Crystal & Space group & System & Theory & Remark & Calculated band gap [eV] & measured \\
\hline
triclinic La$_{5}$Lu$_{3}$Si$_{8}$O$_{28}$ & P1 & - & DFT-HSE06 & - & 6.5 & - \\
tetragonal Zr$_{3}$TiN$_{4}$ & I4/mmm & (100) surface, 4.5 Å film & DFT-HSE06 & - & 0.0 & - \\
Co2Ni3 & I4/mmm & (110) surface, 5.2 Å film & HSEsol & - & 0.0 & - \\
tetragonal FeCoZn & I4mm & (110) surface, 10.1 Å film & DFT-HSE06 & - & 0.0 & - \\
1T-phase tungsten diselenide & - & - & rSCAN & - & 0.0 & WSe2 (phase not stated): band gap = 1.2 eV (indirect, bulk, p-type) \\
tetragonal Sr$_{2}$Sb$_{2}$Te & I4/mmm & (100) surface, 8.6 Å film & DFT-r2SCAN & - & 0.6 & - \\
monoclinic aluminum oxide & C2/c & (010) surface, 8.6 Å film & HSEsol & - & 5.2 & bulk Al2O3 (phase not stated): band gap = 9.0 eV (bulk) \\
Cd3HgSeTe3 & Cm & - & DFT-PBEsol & doubtful: the gap is so narrow that the bands may be crossed or inverted & 0.0 & - \\
monoclinic Sc$_{2}$Rh$_{3}$Sn$_{2}$ & Cm & - & DFT-HSE06 & - & 0.0 & - \\
Zr3Ti2TaN6 & C2/m & (010) surface, 14.0 Å film & r2SCAN+SOC & - & 0.0 & - \\
tetragonal Sc$_{2}$Cu$_{2}$In & P4/mbm & (100) surface, 3.6 Å film & DFT-HSE06 & - & 0.0 & - \\
rhombohedral ZnGaAsS & R3m & (11$\bar{2}$0) surface, 17.6 Å film & r2SCAN+D3(BJ) & - & 1.9 & - \\
trigonal MgAcReO$_{6}$ & P312 & (11$\bar{2}$0) surface, 7.9 Å film & DFT-PBEsol & - & 1.1 & - \\
tetragonal Mg$_{3}$Sc$_{4}$Hf & P4/mmm & (110) surface, 9.1 Å film & DFT-r2SCAN & - & 0.0 & - \\
1T-HfS2 & P-3m1 & - & r2SCAN+D3(BJ) & - & 1.4 & band gap = 1.96 eV \\
rhombohedral Ru$_{2}$Ir$_{2}$Co & R3m & - & DFT-HSE06 & - & 0.0 & - \\
tetragonal In$_{3}$Te & P4/mmm & - & DFT-HSE06 & - & 0.0 & - \\
tetragonal Sc$_{2}$RuSn & P4/mmm & (110) surface, 9.1 Å film & DFT (LDA) & - & 0.0 & - \\
Sc2CF2 & P-3m1 & sheet, 1 layer & HSE12s & - & 1.9 & - \\
orthorhombic ScIrGa$_{2}$ & Cmcm & (110) surface, 11.5 Å film & DFT-HSE06 & - & 0.0 & - \\
monoclinic Co$_{3}$PtPd$_{2}$ & C2/m & - & HSE12s & - & 0.0 & - \\
CoPt2Ni & Pmm2 & (110) surface, 6.5 Å film & HSEsol & - & 0.0 & - \\
trigonal SrPt$_{2}$CuSi$_{2}$ & P$\bar{3}$m1 & (10$\bar{1}$0) surface, 14.4 Å film & HSEsol & - & 0.0 & - \\
monoclinic Sc$_{2}$CuGe$_{2}$ & C2/m & (010) surface, 6.0 Å film & DFT-HSE06 & - & 0.0 & - \\